- a-InZnO (In:Zn = 1:3), Zn atom (bonded to 4 O; 2.79 Å from the defect) at an O vacancy holding one H (charge -1; as H on metal; the missing O was bonded to 1 In and 3 Zn; nearest metals Zn at 1.9 Å, Zn at 2.0 Å, Zn at 2.1 Å, In at 2.1 Å and Zn at 3.0 Å): LAK on r²SCAN geometries (remark: such values missed their lab check; a learned potential made the glass; it may ionize in a larger cell; metals trap two of the electrons, and in HSE06 such forms are almost never as stable as charge +1) QCC C_Q for Zn-67 30.7 MHz
- gaseous THF, name: tetrahydrofuran: binary-encounter-Bethe (BEB) theory on Hartree-Fock orbitals with an ωB97M-V threshold (remark: not checked against measurements) Maxwellian electron-impact ionization rate coefficient at Te = 2 eV 1.9e-16 m³/s, Maxwellian electron-impact ionization rate coefficient at Te = 3 eV 1.6e-15 m³/s, Maxwellian electron-impact ionization rate coefficient at Te = 5 eV 1.2e-14 m³/s, Maxwellian electron-impact ionization rate coefficient at Te = 10 eV 6.9e-14 m³/s
- Si(SiH3)2(OH)-SiH3 + CH3CO3H reaction (aqueous Si-Si oxidation, cluster model of Si), 3 additional H2O treated explicitly, etchant at 1 mol dm⁻³, oxidation in one elementary step as an alternative to the lowest route found: ωB97M-V/SMD//B3LYP-D4 (remark: this method missed its lab check) Gibbs energy of activation at 25 °C taken as the largest increase from the reactants or any preceding minimum 98.1 kJ mol⁻¹
- perovskite SrTiO3 with 3 Ba for Sr in 4 formula units, lowest arrangement found, (111) film at +2% biaxial strain, space group Pm: r²SCAN+rVV10 (remark: not checked against measurements; for one orientation of the dopants) ECoN(Sr) 11.4, maximum displacement of strontium atoms from their ideal sites 0.18 Å, average bond length dav of Ti 1.942 Å, shortest Ti bond length 1.854 Å, ECoN(Ti) 4.9, maximum displacement of titanium atoms from their ideal sites 0.23 Å
- hydroxylated m-HfO2(-111) with terminal and bridging OH coverages of 2.3 and 2.3 nm⁻², surface Hf atom (bonded to 6 O, and to Cl of the adsorbate; 1.9 Å below the adsorbate-free surface's top heavy atom; one of 2 alike) beside intact adsorbed BCl3, surface concentration Γ = 0.76 nm⁻²: HSE06 ΔSCF on r²SCAN+rVV10 geometries (remark: its lab check passed, but had no case like this; a bond of the surface opens; less sure for a transition metal in a compound) Hf 4f7/2 relative binding energy (substrate line set to zero) 0.09 eV
- gaseous Rh(OMe)3, name: trimethoxorhodium: ωB97M-V//ωB97X-D3(BJ) triplet energy relative to the singlet (without ZPE) 0.38 eV
- a-Al2O3-coated a-SiO2, interstitial H (charge +1; 1.5 Å into the amorphous SiO2 from the interface; nearest its centre are H at 0.0 Å, O at 1.0 Å and O at 2.0 Å) in a stack: PBEsol on HSE06 geometries (remark: atoms' shifts narrowly missed their lab check; one small model of the interface; includes a wider rearrangement of the stack) defect-induced initial-state ΔEB(O 1s) for one atom at a distance of 1.0 Å from the defect center 1.22 eV, defect-induced initial-state ΔEB(O 1s) for one atom at a distance of 2.0 Å from the defect center 0.73 eV, defect-induced initial-state ΔEB(Al 2p) for one atom at a distance of 2.3 Å from the defect center 0.28 eV, defect-induced initial-state ΔEB(Al 2p) for one atom at a distance of 2.4 Å from the defect center 0.59 eV, defect-induced initial-state ΔEB(O 1s) for one atom at a distance of 2.7 Å from the defect center 0.14 eV, defect-induced initial-state ΔEB(O 1s) for one atom at a distance of 2.8 Å from the defect center 0.01 eV
- the gas-phase ion-pair formation e⁻ + PhCN → Ph⁺ + CN⁻ + e⁻, parent molecule: benzonitrile: CCSD(T)//ωB97X-D3(BJ) (remark: not checked against measurements) thermochemical threshold at 0 K 10.11 eV
- gaseous CF3CFCl: ωB97M-V//ωB97X-D3(BJ) (remark: not checked against measurements) adiabatic ionization energy 8.86 eV
- O2 occupying one Se site in an unsupported 1T-phase ZrSe2 monolayer: HSE06 (remark: depends on the cell's size; the same atoms are lower as another defect; not checked against measurements) uncharged-defect formation energy (μ from O2 gas and solid Se) -4.04 eV
- elementary step CH3N(CH2)CH3* + O* → CH3N(CH2)CH2* + OH* on Mo(110): rev-vdW-DF2 (remark: not checked against measurements) reaction energy relative to isolated adsorbed species, without coadsorbate interactions 0.61 eV
- imidazole adsorbed on amorphous Si3N4 with 4.3 NH2 and 4.3 NH per nm², molecularly adsorbed at 0.86 per nm²: r²SCAN+rVV10 (remark: not checked against measurements; one small patch, and a learned potential made the glass; the surface is metastable, as it has a lower form) adsorption energy, negative when adsorption is favourable -0.96 eV
- amorphous porous organosilicate (SiCOH) with a 2:3 molar ratio of methyl groups to silicon (Si27C18O45H54 structural model), reaction Si-O + HBr → Si-Br + H-O of one molecule with one Si-O bond, one bond chosen as representative, 1.62 Å long, coordination 3 O + 1 C at the attacked Si and 2 Si at the leaving O, angle at that O 141°: r²SCAN+rVV10 (remark: this method missed its lab check on reaction energies; the glass is a bond-switching model) energy of reaction from the separated gas molecule and glass, negative when energetically favored 0.37 eV
- anatase titanium(IV) oxide [#141], Ag on the Ti site (AgTi): HSE06 shortest Ag–O separation, defect charge -2 2.06 Å, off-center displacement of Ag (charge state -2) 0.05 Å, shortest Ag–O separation, defect charge -3 2.17 Å, off-center displacement of Ag (charge state -3) 0.01 Å
- initially unpassivated RuAl(110) with nitrogen adsorbed to an areal density of 1.0 atoms/nm², reaction NH3(g) → N(surface) + 3/2 H2(g), lateral cell area of 1.00 nm²: rev-vdW-DF2//r²SCAN+rVV10 (remark: r2SCAN+rVV10 missed its lab check; r2SCAN+rVV10's magnetism here may be an artefact) average reaction energy from zero to this coverage -0.02 eV
- rutile TiO2/ZrO2 (100) superlattice, 2 and 1 cation planes in turn, stress-free, space group Pnn2: r²SCAN+rVV10 (remark: not checked against measurements; the rutile cell can't hold a distortion that may lower it) proportion of the valence band edge derived from oxygen states 0.99, Ti contribution to the conduction band minimum 0.90, O contribution to the conduction band minimum 0.05, Zr contribution to the conduction band minimum 0.05
- SnBrI⁻ formation by electron attachment to gas-phase SnBrI2 with loss of a neutral iodine atom: r²SCAN-D4//ωB97X-D3(BJ) (remark: not checked against measurements) thermochemical threshold at 0 K -0.75 eV
- low-density amorphous InGaZnO4 (5.24 g/cm³), O atom (bonded to 2 In and 2 Zn; 3.01 Å from the defect) at an O vacancy holding two H (charge 0; as two H on metals; the missing O was bonded to 1 In, 1 Ga and 1 Zn; nearest metals Ga at 1.7 Å, Zn at 1.8 Å, In at 2.7 Å, Zn at 2.8 Å and In at 3.5 Å): r2SCAN (remark: not checked against measurements; a learned potential made the glass; with the core hole its sign may differ) O 1s BE shift (initial state only) vs. mean O BE of the defect-free film -0.17 eV, initial-state oxygen 1s core-electron binding energy minus that of the same atom without the defect -0.05 eV
- PhSH adsorbed on α-cristobalite SiO2(101) with 2.4 OSiMe3 and 2.4 OH per nm², coverage 0.61 per nm², intact: r²SCAN+rVV10 (remark: distant slab atoms move, so it may depend on the cell's size; one of several forms of this termination) Q_Bader(adsorbate), net 0.04 e, vacuum energy level shift on adsorption -0.21 eV
- SiH2 adsorbed on C54-TiSi2(111) with Si termination: rev-vdW-DF2 (remark: this method missed its lab check) E_f (vs. SiH4(g), H2(g)) -0.33 eV
- HF2⁻-mediated Si–O bond breaking with NH4⁺ participation in the SiO2 model compound Si(OH)F2-OSi(OH)3 in water, associative route in 1 M pre-associated etchant with 3 extra explicit solvent waters: ωB97M-V/SMD//B3LYP-D4 (remark: this method missed its lab check) Gibbs free energy of the reactant complex relative to the separated reactants at 25 °C 5.0 kJ mol⁻¹, ΔG‡(TS1) vs. separated reactants (Si–F formation, 25 °C) 14.4 kJ mol⁻¹, free energy of intermediate 1 (adduct) at 25 °C with respect to the separated reactants -10.7 kJ mol⁻¹, Gibbs free energy of TS2 (Si–F bond formation with H transfer) relative to the separated reactants at 25 °C 25.4 kJ mol⁻¹, Gibbs free energy change from the separated reactants to the second intermediate, an adduct, at 25 °C 13.2 kJ mol⁻¹, Gibbs free energy of the third intermediate (adduct) relative to the separated reactants at 25 °C -4.0 kJ mol⁻¹
- (2×1) Si(100) with F on every dimer atom, one each, etch step (*Ge)SiF3 + *Ge-F → *Ge + *Ge + SiF4(g) (SiF4 leaving, with a neighbour's F; once the site has reacted with 2 F2; Ge in place of three of the site's Si neighbours), lateral cell area of 1.18 nm²: HSE06-D3(BJ)//r²SCAN+rVV10 (remark: not checked against measurements) reaction energy to the adsorbed products, before desorption -0.57 eV
- wurtzite zinc monoxide, vacancy–F defect pair (VZn–FO), charge 0, spin 1/2, about C1 symmetry, nucleus: O with 3 Zn at 1.89 Å, 3.53 Å from the atom with the most spin: HSE06 isotropic ¹⁷O hyperfine constant A_iso -3.13 MHz, ¹⁷O anisotropic HFCC A_aniso (A∥ = A_iso + 2A_aniso) -3.21 MHz, oxygen-17 quadrupole coupling constant (QCC) 3.53 MHz, asymmetry parameter η 0.03, net unpaired spin inside the atomic Voronoi polyhedron 0.018 electrons, PAW-sphere s spin population of the atom 0.001 electrons
- a-InZnO (In:Zn = 1:2), In atom (with a share of the trapped electrons; neighbours O at 2.10, 2.30 and 2.33 Å; nearest metal Zn at 2.58 Å; 3.13 Å from the defect) at interstitial H (charge -1; as a hydroxyl; nearest metals Zn at 2.3 Å, Zn at 2.4 Å, Zn at 2.5 Å, In at 2.8 Å and Zn at 3.0 Å): LAK on r²SCAN geometries (remark: such values missed their lab check, which had only other elements; a learned potential made the glass; metals trap two of the electrons, and in HSE06 such forms are almost never as stable as charge +1) ¹¹⁵In NMR quadrupolar coupling parameter C_Q -508 MHz, electric field gradient asymmetry parameter 0.35
- a-InGaO (In:Ga = 1:2), O atom (bonded to 1 In and 2 Ga at 1.83 to 2.13 Å), defect-free, melt-quenched sample 2: LAK on r²SCAN geometries (remark: such values missed their lab check; a learned potential made the glass) C_Q (e²qQ/h) of ¹⁷O 4.33 MHz
- Zn2SiO4 (amorphous), reaction Zn-O + H2O → Zn-OH + H-O of one molecule with one Zn-O bond, attack at Zn in 5-fold O coordination, breaking a typical 2.07 Å bond to O, which has 1 Si and 3 Zn nearest neighbors and bond angles of 96°, 117° and 121° with that bond: r²SCAN on r²SCAN+rVV10 geometries (remark: not checked against measurements; a learned potential made the glass; other bonds change too; the search is unsure in glasses with a metal) pre-reactive complex energy relative to the separated reactants (free molecule and empty glass) 0.76 eV
- clean CoSi2(111) surface with Si-Co-Si trilayer termination, reaction MoO2Cl2 → MoO2Cl* + Cl*, cell footprint 1.10 nm², gas pressure set to 10 Pa: transition-state theory on r²SCAN+rVV10 (remark: this method missed its lab check on sticking probabilities; a higher saddle may lie on the way; other bonds change too) log10 of the reverse rate constant in s⁻¹ at 250 °C 11.9
- Cs2Cu5Se4 [#63], geometry optimized at the r²SCAN level, axis convention a < c < b: r²SCAN + spin-orbit coupling ρ₀λ product along a (constant mean free path approximation) 19.3 ×10⁻¹⁶ Ω m², ρ₀λ product along b (constant mean free path approximation) 729 ×10⁻¹⁶ Ω m², product of bulk resistivity and electron mean free path for current along c, with constant mean free path 184 ×10⁻¹⁶ Ω m², product of bulk resistivity and electron mean free path ρ0λ (constant λ, conductivity averaged over directions) 51.3 ×10⁻¹⁶ Ω m²
- Li3Sn4Zn2 [#194], r2SCAN lattice parameters and atomic positions: PBEsol ρ₀λ product along a (constant mean free path approximation) 27.1 ×10⁻¹⁶ Ω m², product of bulk resistivity and electron mean free path for current along c, with constant mean free path 48.1 ×10⁻¹⁶ Ω m², product of bulk resistivity and electron mean free path ρ0λ (constant λ, conductivity averaged over directions) 31.7 ×10⁻¹⁶ Ω m²
- interstitial H in amorphous In-Ga-Zn oxide (In:Ga:Zn = 2:3:1), 174-atom sample no. 6: HSE06 (relaxed in HSE06) + transition-state theory with r²SCAN prefactors (remark: a learned potential made the glass; the activation energy is too high, to judge by measurements) log10(D [cm²/s]) (q = +1, T = 100 °C) -21.2, log10(D [cm²/s]) (q = +1, T = 200 °C) -17.3, log10(D [cm²/s]) (q = +1, T = 300 °C) -14.6, log10(D [cm²/s]) (q = +1, T = 400 °C) -12.8
- amorphous In-Ga-Zn-O (In:Ga:Zn = 5:1:6), In atom (bonded to 5 O; 3.84 Å from the defect) at an O vacancy (charge +2; the missing O was bonded to 1 In and 3 Zn; nearest metals Zn at 1.8 Å, Zn at 2.4 Å, Zn at 2.5 Å, Zn at 2.9 Å and In at 3.2 Å): r2SCAN (remark: not checked against measurements; a learned potential made the glass; without the cell's charged background, about 0.2 eV higher per unit of positive charge; with the core hole its sign may differ) In 1s BE shift (initial state only) vs. mean In BE of the defect-free film -0.05 eV, initial-state indium 1s core-electron binding energy minus that of the same atom without the defect -0.08 eV
- the gas-phase dissociation ZnMe(NMe2) → ZnMe + NMe2: PBE0-D3(BJ)//ωB97X-D3(BJ) (remark: not checked against measurements) bond dissociation energy D_0 2.80 eV